Ba6PdCu in P-31c, No. 163
functional: r2SCAN
magnetic moment: 0.05 Bohr magnetons per atom